According to r2SCAN meta-GGA, AlGa2SbAs2 [No. 156] ((10-10) in-plane biaxial strain of +3%) has a calculated bandgap of 0.00 eV.
At the DFT (PBE) level, zinc-blende SiGe shows a calculated bandgap of 0.58 eV. As measured, Si0.5Ge0.5 (alloy, amorphous) has an optical gap of 1.45 eV (film, hydrogenated a-Si,Ge:H, about 50 at.% Ge, glow discharge, Tauc plot).
According to revTPSS, VNbCN [No. 160] (lattice parameters set to TaNbCN values) has a calculated bandgap of 0.00 eV.
According to DFT (PBEsol), CoRu2Si6 [Immm] has a calculated bandgap of 0.00 eV.
According to HSE06 hybrid DFT, SrGaSb [No. 146] has a calculated bandgap of 0.00 eV.
According to optB88-vdW, GaAlAsSb [No. 156] ((0001) in-plane biaxial strain of +2%) (remark: doubtful: the gap is so narrow that the bands may be crossed or inverted) has a calculated bandgap of 0.03 eV.
According to DFT-LDA, Cd2SnGeO6 [No. 146] has a calculated bandgap of 0.98 eV.
At the PW91 level, PbSnPF [No. 38] (under 2 GPa) shows a calculated bandgap of 0.00 eV.
At the DFT-LDA level, wurtzite MgO [P63mc] (+1.8% shear strain between [1-100] and [0001]) shows a calculated bandgap of 3.29 eV. In the lab, unstrained MgO (Fm-3m) shows a band gap of 7.8 eV (direct).
According to HSEsol, a two-dimensional structure of WMoS4 (biaxial strain ε∥ = +0.75%) has a calculated bandgap of 2.31 eV.
At the mBJ level, inverse perovskite Ti3AlN (uniaxial strain ∥ [110]: +3%) shows a calculated bandgap of 0.00 eV.
According to WC, GeSiO4 [No. 65] (uniaxial strain ∥ [100]: -1.5%) has a calculated bandgap of 3.12 eV.
According to vdW-DF, FeMnSSe [No. 160] ((10-10) in-plane biaxial strain of -2.4%) has a calculated bandgap of 0.00 eV.
At the LDA (VWN) level, NaZnHCl2 [No. 47] (under 5 GPa) shows a calculated bandgap of 1.97 eV.
At the r2SCAN meta-GGA level, Pb3HgS2Se2 [No. 8] shows a calculated bandgap of 0.66 eV.
According to DFT (PBEsol), TiF3 [Pm-3m] has a calculated bandgap of 0.00 eV.
At the SCAN level, ScInGaN3 [Imm2] shows a calculated bandgap of 1.43 eV.
According to HSE06@PBE, SbSI [No. 62] (under +3% shear between [010] and [100]) has a calculated bandgap of 2.15 eV. In the lab, unstrained SbSI (paraelectric, Pnma) shows an optical gap of 1.95 eV (300 K, optical absorption edge).
According to AM05, PbMg3S2Se2 [No. 65] has a calculated bandgap of 1.25 eV.
According to PBE0@PBE, a two-dimensional structure of GeSnSe4 (biaxial strain ε∥ = +0.8%) has a calculated bandgap of 1.56 eV.
According to GLLB-SC, H4ScNF4 [I4/mcm] (at 2 GPa) has a calculated bandgap of 10.61 eV.
According to GW (G0W0@PBE), GeHfO4 [P-421m] has a calculated bandgap of 4.31 eV.
At the HSE06 hybrid DFT level, Zn6SeS2Te3 [P31m] shows a calculated bandgap of 1.36 eV.
According to PBE0@PBE, GeSn2N4 [No. 11] (under 5 GPa) has a calculated bandgap of 2.77 eV.
According to HSE06@PBE, SiPBr [No. 46] (uniaxial strain ∥ [001]: +1%) has a calculated bandgap of 1.65 eV.
At the TPSS level, MgCd2HgS4 [No. 8] shows a calculated bandgap of 1.29 eV.
According to DFT (PBEsol), KAu3NI [No. 156] has a calculated bandgap of 0.00 eV.
According to DFT-LDA, TiVO4 [No. 119] (relaxed from the Pmn2_1 phase) has a calculated bandgap of 0.00 eV.
At the HSE06 hybrid DFT level, Pb2HfTiO6 [Pmm2] shows a calculated bandgap of 3.46 eV.
According to DFT-LDA, NbWTe4 [No. 187] (uniaxial strain ∥ [1-100]: -2%) has a calculated bandgap of 0.00 eV.
According to WC, VFe6Co5 [Cmmm] (+2.25% shear strain between [100] and [010]) (remark: doubtful) has a calculated bandgap of 0.00 eV.
At the DFT (PBEsol) level, CoNi3Si4 [R3] (+2% uniaxial strain along [0001], other dimensions held) shows a calculated bandgap of 0.00 eV.